According to r2SCAN, cleavage through a sheet of interstitial O in the (100) plane of TiN (space group Fm-3m) (2.79 O per nm² or 1 per 4 primitive cells of the plane, neutral cell, cut between atomic planes 2.12 Å apart, with Ti and N outermost on both sides) has an unrelaxed separation energy at an opening displacement of 0.25 Å of 0.238 J/m², an unrelaxed separation energy at an opening displacement of 0.45 Å of 0.582 J/m², an unrelaxed separation energy at an opening displacement of 0.5 Å of 0.672 J/m², an unrelaxed separation energy at an opening displacement of 0.65 Å of 0.942 J/m², an unrelaxed separation energy at an opening displacement of 0.9 Å of 1.346 J/m² and an unrelaxed separation energy at an opening displacement of 1.4 Å of 1.919 J/m².

At the r2SCAN level, cleavage through a sheet of Y on Ir sites in the (111) plane of Ir (space group Fm-3m) (3.91 Y per nm² or 1 per 4 primitive cells of the plane, neutral cell, cut between atomic planes 2.22 Å apart) shows a rigid separation energy in the large-separation limit of 4.719 J/m².

At the r2SCAN level, cleavage on the (100) plane of AlSb (space group F-43m) (cut between atomic planes 1.54 Å apart, with Al outermost on one side and Sb on the other) shows an unrelaxed separation energy at an opening displacement of 0.15 Å of 0.051 J/m², an unrelaxed separation energy at an opening displacement of 0.3 Å of 0.190 J/m², an unrelaxed separation energy at an opening displacement of 0.45 Å of 0.401 J/m², an unrelaxed separation energy at an opening displacement of 0.6 Å of 0.664 J/m², an unrelaxed separation energy at an opening displacement of 0.8 Å of 1.064 J/m² and an unrelaxed separation energy at an opening displacement of 1.05 Å of 1.568 J/m².

At the r2SCAN level, (111) cleavage with H occupying interstitial sites on the fracture plane in C (carbon) (space group Fd-3m) (Γ_H = 9.12 nm⁻² (1 per 2 primitive 2D cells), cell charge q = 0, cleaved between atomic planes spaced by 1.54 Å) (remark: the guests' form in the crystal is probably only metastable) shows an unrelaxed separation energy at an opening displacement of 2.2 Å of 4.037 J/m² and a rigid separation energy in the large-separation limit of 4.143 J/m².

At the PBEsol level, (100) cleavage through a layer of substitutional Si on Fe sites in Fe (iron) (space group Im-3m) (Γ_Si = 3.22 nm⁻² (1 per 4 primitive 2D cells), cell charge q = 0, cleaved between atomic planes spaced by 1.39 Å) shows an unrelaxed separation energy at an opening displacement of 0.25 Å of 0.390 J/m², an unrelaxed separation energy at an opening displacement of 0.45 Å of 1.050 J/m², an unrelaxed separation energy at an opening displacement of 0.65 Å of 1.825 J/m², an unrelaxed separation energy at an opening displacement of 0.9 Å of 2.783 J/m², an unrelaxed separation energy at an opening displacement of 1.4 Å of 4.132 J/m² and an unrelaxed separation energy at an opening displacement of 2.2 Å of 5.241 J/m².

According to r2SCAN, (10-10) cleavage through a layer of substitutional S on N sites in TaN (tantalum mononitride) (space group P-6m2) (WC-type, 1/4 S per primitive surface cell (2.95 per nm²), neutral, cleavage plane between layers spaced 1.70 Å, one side N-terminated, the other Ta-terminated) (remark: r2SCAN probably overstates the clean faces' magnetism) has an unrelaxed separation energy at an opening displacement of 2.2 Å of 5.444 J/m² and a rigid separation energy in the large-separation limit of 5.617 J/m².

According to r2SCAN, mode I cleavage on (111) in InP (indium(III) phosphide) (space group F-43m) (cleavage between adjacent In and P planes spaced 2.56 Å apart) has an unrelaxed separation energy at an opening displacement of 0.15 Å of 0.070 J/m², an unrelaxed separation energy at an opening displacement of 0.3 Å of 0.235 J/m², an unrelaxed separation energy at an opening displacement of 0.45 Å of 0.447 J/m², an unrelaxed separation energy at an opening displacement of 0.6 Å of 0.680 J/m², an unrelaxed separation energy at an opening displacement of 0.8 Å of 0.992 J/m² and an unrelaxed separation energy at an opening displacement of 1.05 Å of 1.354 J/m².

According to r2SCAN, (111) cleavage through a layer of substitutional Ca on Rh sites in Rh (rhodium metal) (space group Fm-3m) (Γ_Ca = 4.0 nm⁻² (1 per 4 primitive 2D cells), cell charge q = 0, cleaved between atomic planes spaced by 2.19 Å) (remark: r2SCAN probably overstates the clean faces' magnetism) has an unrelaxed separation energy at an opening displacement of 2.2 Å of 3.729 J/m² and a rigid separation energy in the large-separation limit of 4.077 J/m².

At the r2SCAN level, (10-10) cleavage through a layer of substitutional B on Ga sites in GaN (gallium(III) nitride) (space group P63mc) (WZ phase, B coverage of the plane 1.51 nm⁻² = 1 per 4 primitive surface cells, cell charge q = 0, interlayer distance at the cut 1.84 Å, both surfaces Ga–N terminated) shows a rigid separation energy in the large-separation limit of 4.827 J/m².

According to r2SCAN, (111) cleavage through a layer of substitutional Bi on Cu sites in Cu (copper) (space group Fm-3m) (Γ_Bi = 6.03 nm⁻² (1 per 3 primitive 2D cells), cell charge q = 0, cleaved between atomic planes spaced by 2.06 Å) (remark: the guests by themselves already part the crystal) has an unrelaxed separation energy at an opening displacement of 0.25 Å of 0.075 J/m², an unrelaxed separation energy at an opening displacement of 0.45 Å of 0.190 J/m², an unrelaxed separation energy at an opening displacement of 0.59 Å of 0.279 J/m², an unrelaxed separation energy at an opening displacement of 0.65 Å of 0.317 J/m², an unrelaxed separation energy at an opening displacement of 0.9 Å of 0.468 J/m² and an unrelaxed separation energy at an opening displacement of 1.4 Å of 0.702 J/m².

According to r2SCAN, mode I cleavage on (110) in TiSi (titanium monosilicide) (space group Pnma) (FeB type structure in the b < c < a setting, separation across a 0.47 Å gap, Ti/Ti terminations) has an unrelaxed separation energy at an opening displacement of 0.15 Å of 0.141 J/m², an unrelaxed separation energy at an opening displacement of 0.3 Å of 0.477 J/m², an unrelaxed separation energy at an opening displacement of 0.45 Å of 0.909 J/m², an unrelaxed separation energy at an opening displacement of 0.52 Å of 1.124 J/m², an unrelaxed separation energy at an opening displacement of 0.6 Å of 1.369 J/m² and an unrelaxed separation energy at an opening displacement of 0.8 Å of 1.943 J/m².

According to r2SCAN, (100) cleavage through a layer of substitutional Re on Mo sites in Mo (molybdenum) (space group Im-3m) (Γ_Re = 2.52 nm⁻² (1 per 4 primitive 2D cells), cell charge q = 0, cleaved between atomic planes spaced by 1.58 Å) (remark: r2SCAN probably overstates the clean faces' magnetism) has an unrelaxed separation energy at an opening displacement of 0.25 Å of 0.416 J/m², an unrelaxed separation energy at an opening displacement of 0.45 Å of 1.147 J/m², an unrelaxed separation energy at an opening displacement of 0.65 Å of 2.000 J/m², an unrelaxed separation energy at an opening displacement of 0.9 Å of 3.073 J/m², an unrelaxed separation energy at an opening displacement of 1.4 Å of 4.855 J/m² and an unrelaxed separation energy at an opening displacement of 2.2 Å of 6.497 J/m².

According to r2SCAN, (001) cleavage through a layer of substitutional In on Si sites in MoSi2 (molybdenum disilicide) (space group I4/mmm) (C11b-type structure, In coverage 2.44 nm⁻² (1 per 4 in-plane primitive cells), neutral supercell, cut across a 1.33 Å interplanar gap, both faces Si-terminated) has an unrelaxed separation energy at an opening displacement of 2.2 Å of 4.022 J/m² and a rigid separation energy in the large-separation limit of 4.393 J/m².

According to r2SCAN, mode I cleavage on (110) in CuZn (space group Pm-3m) (copper and zinc in the top layer of each fracture surface, split between planes spaced 2.06 Å apart) has an unrelaxed separation energy at an opening displacement of 0.15 Å of 0.094 J/m², an unrelaxed separation energy at an opening displacement of 0.3 Å of 0.310 J/m², an unrelaxed separation energy at an opening displacement of 0.45 Å of 0.582 J/m², an unrelaxed separation energy at an opening displacement of 0.5 Å of 0.679 J/m², an unrelaxed separation energy at an opening displacement of 0.6 Å of 0.872 J/m² and an unrelaxed separation energy at an opening displacement of 0.8 Å of 1.238 J/m².

At the r2SCAN level, mode I cleavage on (10-10) in ZnS (zinc sulphide) (space group P63mc) (wurtzite phase, interplanar distance 2.20 Å at the cut, each surface terminated by Zn and S) shows an unrelaxed separation energy at an opening displacement of 1.4 Å of 1.352 J/m², an unrelaxed separation energy at an opening displacement of 1.9 Å of 1.558 J/m², an unrelaxed separation energy at an opening displacement of 2.6 Å of 1.685 J/m², an unrelaxed separation energy at an opening displacement of 3.6 Å of 1.742 J/m² and a rigid separation energy in the large-separation limit of 1.765 J/m².

According to PBEsol, (0001) cleavage with He occupying interstitial sites on the fracture plane in Co (cobalt) (space group P63/mmc) (Γ_He = 4.78 nm⁻² (1 per 4 primitive 2D cells), cell charge q = 0, cleaved between atomic planes spaced by 1.98 Å) has an unrelaxed separation energy at an opening displacement of 0.25 Å of 0.302 J/m², an unrelaxed separation energy at an opening displacement of 0.45 Å of 0.752 J/m², an unrelaxed separation energy at an opening displacement of 0.52 Å of 0.924 J/m², an unrelaxed separation energy at an opening displacement of 0.65 Å of 1.240 J/m², an unrelaxed separation energy at an opening displacement of 0.9 Å of 1.801 J/m² and an unrelaxed separation energy at an opening displacement of 1.4 Å of 2.634 J/m².

According to r2SCAN, mode I cleavage on (101) in ZrAl3 (zirconium trialuminide) (space group I4/mmm) (D0₂₃ type, interlayer spacing at the cut 0.49 Å, both fracture surfaces ending in Al) has an unrelaxed separation energy at an opening displacement of 1.05 Å of 2.079 J/m², an unrelaxed separation energy at an opening displacement of 1.4 Å of 2.713 J/m², an unrelaxed separation energy at an opening displacement of 1.9 Å of 3.283 J/m², an unrelaxed separation energy at an opening displacement of 2.6 Å of 3.647 J/m², an unrelaxed separation energy at an opening displacement of 3.6 Å of 3.831 J/m² and a rigid separation energy in the large-separation limit of 3.932 J/m².